DFT results

Q: What does PET-OMAD-S (machine-learned potential) give for TiNbNi$_{2}$Zn$_{2}$ in P$\bar{3}$m1, trigonal (pressure: 10 GPa) (remark: without LO-TO splitting)?
A: The highest-frequency Γ mode without LO–TO splitting is 350 cm⁻¹.

Task: estimate the PET-MAD-S 1.6 (machine-learned potential) result for CaMgZn$_{2}$Ga in I$\bar{4}$m2, tetragonal (remark: without LO-TO splitting).
Answer: highest-frequency Γ mode without LO–TO splitting 249 cm⁻¹

Task: estimate the r²SCAN result for In$_{2}$AlN$_{3}$ in P3m1, trigonal (remark: without LO-TO splitting).
Answer: highest-frequency Γ mode without LO–TO splitting 756 cm⁻¹

Task: estimate the AM05 result for B2 NiMn (+4.5% axial strain in the [111] direction) (remark: without LO-TO splitting).
Answer: highest-frequency Γ mode without LO–TO splitting 262 cm⁻¹

Task: estimate the PET-OMAD-S (machine-learned potential) result for Ti$_{2}$RuMoN$_{4}$ in P$\bar{6}$m2, hexagonal (remark: without LO-TO splitting).
Answer: highest-frequency Γ mode without LO–TO splitting 595 cm⁻¹

Q: What does PBEsol give for NaCaCdSb in F$\bar{4}$3m, cubic (with the lattice vectors of NaCaCdBi) (remark: without LO-TO splitting)?
A: The highest-frequency Γ mode without LO–TO splitting is 155 cm⁻¹.

Task: estimate the r²SCAN result for Hf$_{3}$Ru$_{2}$Co in P4/mmm, tetragonal (remark: without LO-TO splitting).
Answer: highest-frequency Γ mode without LO–TO splitting 215 cm⁻¹

Q: What does SevenNet-l3i5 (machine-learned potential) give for InAl$_{4}$P$_{3}$As$_{2}$ in Imm2, orthorhombic (-3.6% (001) biaxial strain) (remark: without LO-TO splitting)?
A: The highest-frequency Γ mode without LO–TO splitting is 440 cm⁻¹.

Q: What does PBEsol give for NbMoCu$_{2}$Al$_{4}$ in P$\bar{4}$m2, tetragonal (remark: without LO-TO splitting)?
A: The highest-frequency Γ mode without LO–TO splitting is 415 cm⁻¹.

Q: What does HSE06+D3 give for PS in C2/c, monoclinic (pressure: 2 GPa) (remark: without LO-TO splitting)?
A: The highest-frequency Γ mode without LO–TO splitting is 496 cm⁻¹.

Task: estimate the r²SCAN result for W2MoGeC4 in P3m1 (+1% biaxial strain in the (11-20) plane) (remark: without LO-TO splitting).
Answer: highest-frequency Γ mode without LO–TO splitting 709 cm⁻¹

Q: What does SevenNet-0 (machine-learned potential) give for Pt2Co5NiGe4 in Fmm2 (remark: without LO-TO splitting)?
A: The highest-frequency Γ mode without LO–TO splitting is 328 cm⁻¹.

Q: What does r²SCAN give for MgYAu$_{2}$Hg$_{2}$ in P$\bar{3}$m1, trigonal (remark: without LO-TO splitting)?
A: The highest-frequency Γ mode without LO–TO splitting is 223 cm⁻¹.

Task: estimate the r²SCAN result for CaYPt$_{2}$ in P4/mmm, tetragonal (-0.75% axial strain in the [001] direction) (remark: without LO-TO splitting).
Answer: highest-frequency Γ mode without LO–TO splitting 238 cm⁻¹

Q: What does r2SCAN+D3(BJ)-ATM give for barium zirconium trisulfide (BaZrS$_{3}$) in R$\bar{3}$c, rhombohedral (remark: without LO-TO splitting)?
A: The highest-frequency Γ mode without LO–TO splitting is 440 cm⁻¹.

Q: What does r²SCAN give for CaAuAg in Imm2 (remark: without LO-TO splitting)?
A: The highest-frequency Γ mode without LO–TO splitting is 198 cm⁻¹.

Task: estimate the r²SCAN result for Cd$_{2}$Hg$_{3}$Zn$_{3}$S$_{8}$ in P3m1, trigonal (remark: without LO-TO splitting).
Answer: highest-frequency Γ mode without LO–TO splitting 337 cm⁻¹

Q: What does r²SCAN give for Mg$_{3}$Cd$_{3}$Se$_{5}$Te in P3m1, trigonal (-0.8% axial strain in the [0001] direction) (remark: without LO-TO splitting)?
A: The highest-frequency Γ mode without LO–TO splitting is 313 cm⁻¹.

Task: estimate the r2SCAN+rVV10 result for GeSb$_{2}$S$_{2}$Te$_{2}$ in R3m, rhombohedral (sheared by +1.2% between the [11$\bar{2}$0] and [0001] axes) (remark: without LO-TO splitting).
Answer: highest-frequency Γ mode without LO–TO splitting 249 cm⁻¹

Task: estimate the MACE-MPA-0 (machine-learned potential) result for ZrSi2-type hafnium digermanide (+2% axial strain in the [001] direction) (remark: without LO-TO splitting).
Answer: highest-frequency Γ mode without LO–TO splitting 207 cm⁻¹

Q: What does PBEsol give for MgSc$_{2}$CSb in P4/mmm, tetragonal (remark: without LO-TO splitting)?
A: The highest-frequency Γ mode without LO–TO splitting is 602 cm⁻¹.

Q: What does PBEsol give for ScInBiO$_{2}$ in I4mm, tetragonal (remark: without LO-TO splitting)?
A: The highest-frequency Γ mode without LO–TO splitting is 550 cm⁻¹.

Task: estimate the HSE06 result for RbInC2O6 in R-3 (remark: without LO-TO splitting).
Answer: highest-frequency Γ mode without LO–TO splitting 1455 cm⁻¹

Task: estimate the HSE06 result for BaSc$_{2}$O$_{2}$ in I4/mmm, tetragonal (remark: without LO-TO splitting).
Answer: highest-frequency Γ mode without LO–TO splitting 548 cm⁻¹

Task: estimate the CHGNet 0.3.0 (machine-learned potential) result for Mg$_{3}$SnS$_{4}$ in P4/mmm, tetragonal (sheared by +1.8% between the [100] and [001] axes) (remark: without LO-TO splitting).
Answer: highest-frequency Γ mode without LO–TO splitting 280 cm⁻¹

Task: estimate the LDA result for PbHgSTe in Pmm2, orthorhombic (remark: without LO-TO splitting).
Answer: highest-frequency Γ mode without LO–TO splitting 224 cm⁻¹

Task: estimate the PET-OMAD-S (machine-learned potential) result for Hf$_{2}$PdAg$_{3}$ in P4mm, tetragonal (remark: without LO-TO splitting).
Answer: highest-frequency Γ mode without LO–TO splitting 168 cm⁻¹

Task: estimate the r²SCAN result for AsTeF in P6$_{3}$mc, hexagonal (remark: without LO-TO splitting).
Answer: highest-frequency Γ mode without LO–TO splitting 293 cm⁻¹

Task: estimate the PET-OMat-S+D3(BJ) (machine-learned potential) result for CsRbTe$_{2}$ in Pmc2$_{1}$, orthorhombic (+2% (001) biaxial strain) (remark: without LO-TO splitting).
Answer: highest-frequency Γ mode without LO–TO splitting 156 cm⁻¹

Q: What does PBEsol give for Au2AsPO8 in C2 (+3.6% uniaxial strain along [010], other dimensions held) (remark: without LO-TO splitting)?
A: The highest-frequency Γ mode without LO–TO splitting is 1006 cm⁻¹.

Task: estimate the PBEsol result for ZnGa2SeSTe2 in P1, no. 1 (biaxially strained by -2% in the (100) plane) (remark: without LO-TO splitting).
Answer: highest-frequency Γ mode without LO–TO splitting 325 cm⁻¹

Task: estimate the GFN1-xTB (tight binding) result for WC-type zirconium monosulfide (+1% (10$\bar{1}$0) biaxial strain) (remark: without LO-TO splitting).
Answer: highest-frequency Γ mode without LO–TO splitting 204 cm⁻¹